Calculated properties

r2SCAN run on Co5Ni2Rh (space group Pmmn), (100)-oriented surface, 6.0 Å film finished: vacuum work function = 4.8 eV
TASK run on AsGa4NP2 (space group Cm), (010)-oriented surface, 9.3 Å film finished: electron affinity χ = 3.6 eV
r2SCAN run on Nb3Ni4Pt4Ta (space group Pmm2) finished: density of states within about 0.4 eV of the Fermi energy = 0.631 states/eV per atom
PBEsol run on Zr4Zn2ON (space group Amm2) finished: formation enthalpy = -1.3 eV per atom